Within LDA, PtPdSi2 (#31) is found to have an atomic volume of 14.6 Å^3/atom.
VPb3 (#223) was studied in PBEsol, where its formation energy per atom equals 0.50 eV/atom.
Within PBEsol, Ba3TaTi2O9 (#123) (at 3 GPa) is found to have a near-Fermi-level density of states (DOS, window half-width ≈ 0.4 eV) of 0.180 states/eV per atom.
La4Hf3O12 (#148) was studied in TPSS (remark: doubtful: it includes the strain energy of another functional's geometry), where its formation energy per atom equals -3.58 eV/atom.
Within PET-OMat-S (machine-learned potential), a sheet of Zr2Se3S is found to have a formation energy per atom of -1.41 eV/atom.
Within PBEsol, Ba2TiTaO6 (P4/mmm) (+2.4% biaxial strain in the (100) plane, other dimensions held) is found to have a near-Fermi-level density of states (DOS, window half-width ≈ 0.2 eV) of 0.242 states/eV per atom, a strain energy Es of 18.25 meV per atom and an average in-plane stress (tensile positive) of 8.914 GPa.
Within PBE+U, AgFeCrF6 (#102) is found to have a maximum site-projected spin moment of 3.790 Bohr magnetons.
Within rev-vdW-DF2, FeTaTe4 (#10) is found to have a formation energy per atom of -0.14 eV/atom.
Within r2SCAN, MgZnO2 (R3m) (+2.4% biaxial strain in the (0001) plane) is found to have a lowest optical-branch frequency at the BZ center (negative for an imaginary mode) of 128.5 cm-1, an ε∞ (isotropic average) of 3.532, a direction-averaged n(0) of 1.879 and a birefringence n∥ − n⊥ relative to the optic axis of -0.048.
phosphorus (#64) (at 0.5 GPa) was studied in PBE+D3(BJ), where its near-Fermi-level density of states (DOS, window half-width ≈ 0.2 eV) equals 0.060 states/eV per atom.
Mo6O (#162) was studied in CHGNet 0.3.0 (machine-learned potential), where its C11 equals 143.6 GPa, its C12 equals 128.7 GPa, its C13 equals 60.45 GPa, its C33 equals 89.34 GPa and its C44 equals -39.57 GPa.
Hf2ZrN2 (#166) (+1.2% biaxial strain in the (10-10) plane) was studied in PBEsol, where its calculated band gap equals 0.00 eV.